Compound  Case  Theory  Remark  Core-level Ge 2p binding-energy shift (relative to the mean line inside the Si0.5Ge0.5 without the defect) [eV]  Initial-state part of the Ge 2p shift (relative to the mean line inside the Si0.5Ge0.5 without the defect) [eV]  Final-state (screening) part of the Ge 2p shift (relative to the mean line inside the Si0.5Ge0.5 without the defect) [eV]
pseudomorphic Si0.5Ge0.5 on Si(001)  Ge atom (bonded to 2 Si at 2.39 to 2.62 Å and 2 Ge at 2.45 to 2.51 Å; 3.5 Å from the defect's centre; 2.4 Å into the Si0.5Ge0.5 from the interface) at a Ge vacancy (charge -2; 4.9 Å into the Si0.5Ge0.5 from the interface) in a stack  PBEsol ΔSCF on HSE06 geometries  atoms' shifts narrowly missed their lab check; one small model of the interface  -0.71  -0.59  -0.12